compound, space group, theory, formation energy by the RPA [eV per atom]
HfRb2F6, P-3m1, the RPA on formation and cohesion (on r2SCAN's orbitals), -3.62